Within LDA, Rh₅Zn (No. 123) (+2.4% biaxial strain parallel to (001)) is found to have an electronic DOS in a window of about ±0.2 eV centered on the Fermi energy of 1.278 states/eV per atom, an energy relative to the unstrained structure of 15.64 meV/atom and a ⟨σ∥⟩ (tension positive) of 7.176 GPa. BaLa₂Pt (No. 160) (with the lattice vectors of BaLa₂Co) was studied in LAK, where its electronic DOS in a window of about ±0.2 eV centered on the Fermi energy equals 1.159 states/eV per atom and its mean Fermi velocity ⟨vF⟩ equals 1.910 10⁵ m/s. Within r2SCAN, V₄CN₃ (No. 10) (with the lattice vectors of Nb₄CN₃) is found to have an electronic DOS in a window of about ±0.2 eV centered on the Fermi energy of 0.720 states/eV per atom. InNiSn (P42/mmc) was studied in HSE06, where its electronic DOS in a window of about ±0.2 eV centered on the Fermi energy equals 0.324 states/eV per atom. Hf₂ZrS₃Te₃ (No. 156) was studied in vdW-DF3-opt2, where its electronic DOS in a window of about ±0.2 eV centered on the Fermi energy equals 0.282 states/eV per atom. Within r2SCAN, EuAl₂GaSi (No. 107) is found to have an electronic DOS in a window of about ±0.2 eV centered on the Fermi energy of 0.543 states/eV per atom, a spin polarization P close to the Fermi level of 17.73 % and a largest local magnetic moment (spin contribution) of 6.514 μB. ZnIn2 (Cmmm) (on the lattice of MgIn2) was studied in r2SCAN+D3(BJ), where its electronic DOS in a window of about ±0.2 eV centered on the Fermi energy equals 0.399 states/eV per atom. Within PBEsol, rutile WO₂ (No. 136) is found to have an electronic DOS in a window of about ±0.2 eV centered on the Fermi energy of 0.249 states/eV per atom, an intraband plasma frequency ωp (isotropic average) of 4.174 eV, a free-carrier plasma energy in the ab plane of 3.382 eV, an unscreened plasma frequency along c of 5.422 eV, a direction-averaged ρλ of 16.54 10⁻¹⁶ Ω m² and a (ρλ)_ab of 19.62 10⁻¹⁶ Ω m². W₂GaC (No. 160) (-1.2% biaxial strain parallel to (0001)) was studied in rSCAN, where its electronic DOS in a window of about ±0.2 eV centered on the Fermi energy equals 0.559 states/eV per atom and its mean Fermi velocity ⟨vF⟩ equals 4.085 10⁵ m/s. Within r2SCAN, Ir2CuZn (P4mm) (+0.75% uniaxial strain along [100]) is found to have an electronic DOS in a window of about ±0.2 eV centered on the Fermi energy of 0.713 states/eV per atom, a mean Fermi velocity ⟨vF⟩ of 3.696 10⁵ m/s, an energy relative to the unstrained structure of 0.679 meV/atom and a uniaxial stress σ (positive in tension) of 1.914 GPa. Within SCAN+rVV10, MgCuZn (No. 107) is found to have an electronic DOS in a window of about ±0.2 eV centered on the Fermi energy of 0.230 states/eV per atom and a mean Fermi velocity ⟨vF⟩ of 11.77 10⁵ m/s. Y3N (R-3c) was studied in HSE06, where its electronic DOS in a window of about ±0.2 eV centered on the Fermi energy equals 0.839 states/eV per atom.